Calculations on the (10-11) surface of hexagonal Cu3Ge (space group P63/mmc) (12.2 Å film) with r²SCAN yield a work function of 4.5 eV. Experiment gives Cu3Ge (ε1 (orthorhombic), Pmmn) a work function of 4.47 eV (film, epitaxial on c-plane sapphire, twinned, average over surface, KPFM). With HSEsol, we obtain for the (100) surface of tetragonal In3Ti2 (space group P4/m) (10.1 Å film) a density of states within about 0.2 eV of the Fermi level of 0.522 states/eV per atom. With r²SCAN, we obtain for NaCaCrH6 (space group F-43m) a lattice constant a of 7.233 Å. With GGA-PBEsol, we obtain for tetragonal Al4AsSb3 (space group I-42m) (remark: doubtful) a static permittivity of 13. Calculations on the (010) surface of orthorhombic AlAg4Au (space group Cmmm) (12.5 Å film) with MACE-MPA-0 (machine-learned potential) yield a surface energy of 0.9 J/m2. Calculations on the (100) surface of monoclinic InAu4Pd (space group C2/m) (13.0 Å film) with MVS yield a computed band gap of 0.0 eV. With MGGAC, we obtain for the (110) surface of cubic Bi2SnHg (space group Fm-3m) (13.5 Å film) (remark: doubtful) a density of states within about 0.2 eV of the Fermi level of 0.428 states/eV per atom. With PBEsol+DMFT, we obtain for neutral interstitial H in tetragonal NbAlBa2O6 (space group P4/mmm) (30-atom cell) a largest lasting moment of a d shell in the paramagnet of 0.119 μB and a largest instantaneous moment of a d shell of 1.410 μB. With PBEsol+D3, we obtain for the (001) surface of monoclinic AlLaO3 (space group C2/c) (11.3 Å film) a surface energy of 1.0 J/m2. Calculations on the (10-11) surface of μ-Co7Ta6 (8.2 Å film) with r²SCAN yield a surface energy of 3.3 J/m2. Calculations on the (001) surface of monoclinic CoPTe (space group P21/c) (11.5 Å film) with HSE yield an electron affinity of 4.6 eV. Calculations on 312 MAX phase Zr3C2Sn with SG4 yield a density of states within about 0.4 eV of the Fermi level of 0.273 states/eV per atom. With HSE, we obtain for a neutral Au-site vacancy in orthorhombic CuAu (space group Pmma) (32-atom cell, Cu-rich) (remark: doubtful: it includes the strain energy of another functional's geometry) a defect formation energy of 0.9 eV. Calculations on tetragonal In6Pt4Ba (space group I-42m) with HSE yield a density of states within about 0.4 eV of the Fermi level of 0.292 states/eV per atom. With HSE12s, we obtain for the (110) surface of monoclinic WZrBaN4 (space group P21/m) (8.0 Å film) (remark: doubtful: the cells may differ in a second way, such as a distortion that only some of them made, so their differences needn't come from the stated change) a computed band gap of 2.8 eV. With HISS+SOC, we obtain for a (010) film of MgPd3P (about 8 Å thick (on the ordered crystal's own axes), with Li for the outermost Mg) a density of states within about 0.2 eV of the Fermi level of 0.406 states/eV per atom. With GGA-PBEsol, we obtain for Pb at the Al position (site 2 of 3) in rhombohedral Al5GaP6 (space group R3) (1 in 20) a computed widest gap near the Fermi level of 0.971 eV and a computed gap between filled and empty levels of 0.000 eV. With HSE, we obtain for Si at the Ge position in hexagonal Ti2Hf3Ge3 (space group P63/mcm) (1 in 12) a substitution energy of -0.2 eV. With r²SCAN, we obtain for Al at the O position (site 3 of 9) in triclinic Ru7Ba2O18 (space group P-1) (1 in 18) a lattice constant a of 6.841 Å, a lattice constant b of 7.417 Å, a lattice constant c of 7.366 Å, a mean distance from the doped site to its 3 nearest neighbours of 1.835 Å and a change in volume per atom of 1.905 %. Calculations on the (10-10) surface of hexagonal FeMnAs (space group P-62m) (16.1 Å film) with HSE (remark: doubtful: it includes the strain energy of another functional's geometry) yield a surface energy of 0.7 J/m2. With PET-MAD-S 1.6 (machine-learned potential), we obtain for the (110) surface of monoclinic Sn4CuAu2 (space group C2/m) (3.9 Å film) a surface energy of 0.6 J/m2. Calculations on Pb at the Al position in cubic AlAgPdHf (space group F-43m) (1 in 8) with r²SCAN+SOC (remark: doubtful: it includes the strain energy of another functional's geometry) yield a substitution energy of 1.2 eV. Calculations on the (10-11) surface of rhombohedral Mo2O3 (space group R-3c) (9.7 Å film) with GGA-PBEsol yield a computed band gap of 0.0 eV. Calculations on Pb at the Al position in cubic Al2V3C (space group P4132) (1 in 8) with HSE (remark: doubtful: it includes the strain energy of another functional's geometry) yield a substitution energy of 2.7 eV.